We ran DFT (PBEsol) on orthorhombic ordered SnS0.6Se0.4 (space group Immm) and found that its formation energy is -0.46 eV atom⁻¹.

We ran HSE06 hybrid DFT on SrAgTeI (space group P4/nmm) and found that its effective mass of electrons is 0.26 m₀.

When trigonal FeCo9Pd2 (space group P3m1) is calculated with EAM (force field), the c44 is 52.02 GPa, the Poisson's ratio (Voigt–Reuss–Hill average) is 0.356, the polycrystalline longitudinal elastic wave velocity vl is 5.156 km/s, the polycrystalline transverse sound velocity is 2.440 km/s and the θD from elastic constants is 358.0 K.

We ran DFT-LDA on monoclinic Sr2Au2InGa5 (space group C2) (remark: doubtful: it includes the strain energy of another functional's geometry) and found that its formation energy is -0.57 eV atom⁻¹.

When BaSrBi4O12 (space group C2/m) is calculated with optPBE-vdW, the effective mass of electrons is 0.42 m₀.

When monoclinic Al6As5Sb (space group Pm) is calculated with MACE-MPA-0+D3(BJ) (machine-learned potential), the bulk modulus B0 is 83 GPa.

We ran HSE06 hybrid DFT on monoclinic RbLiH2Br2Cl2 (space group C2) (+2.4% [010] uniaxial strain, lateral dimensions fixed) and found that its average nearest-neighbor distance ⟨dNN⟩ is 1.932 angstrom, its min. Li–1NN distance is 2.488 angstrom and its longest Li–neighbour distance in the first coordination sphere is 2.525 angstrom.

When FePt6Pd (space group I4/mmm) is calculated with DFT (PBEsol), the DOS within ~0.4 eV of EF is 1.260 states/eV per atom and the max. atomic spin moment ms is 3.190 Bohr magnetons.

When rhombohedral Cd2Zn3S3Se2 (space group R3m) is calculated with Stillinger-Weber (force field) (remark: without LO-TO splitting), the highest phonon wavenumber at q = 0 (without LO–TO splitting) is 431 cm-1.

When BiInO3 (space group Pna21) (+1.6% uniaxial strain along [010], other dimensions held) is calculated with DFT (PBEsol), the computed Eg^dir is 2.874 eV.

We ran DD-r²SCANH on monoclinic In2Si2S5O (space group Cm) and found that its computed Eg^dir is 2.525 eV.

When orthorhombic TiRuSi (space group Pnma) (ε_biax = -4.5% in the (001) plane) is calculated with mBEEF, the DOS within ~0.4 eV of EF is 0.433 states/eV per atom.

We ran DFT (PBEsol) on V4CrMn (space group P4/mmm) (+2.4% biaxial strain in the (100) plane, other dimensions held) and found that its DOS within ~0.2 eV of EF is 0.885 states/eV per atom, its E_strain is 21.77 meV per atom and its mean in-plane normal stress in the tension-positive convention is 11.64 GPa.

We ran r2SCAN meta-GGA on NiCo2CuSn4 (space group C2/m) (on the lattice of NiAu2CuSn4) and found that its computed E_gap is 0.00 eV.

When rhombohedral Ba4TiRu3O12 (space group R-3m) (at 2.5 gigapascals) is calculated with r2SCAN meta-GGA, the lattice parameter a is 5.699 angstrom, the unit-cell parameter c is 28.28 angstrom, the mass density is 6.840 g/cm³, the average nearest-neighbor distance ⟨dNN⟩ is 2.153 angstrom, the min. Ba–1NN distance is 2.789 angstrom and the longest Ba–neighbour distance in the first coordination sphere is 2.964 angstrom.

When TiS (space group P-6m2) is calculated with r2SCAN meta-GGA, the bulk modulus B0 is 149 GPa.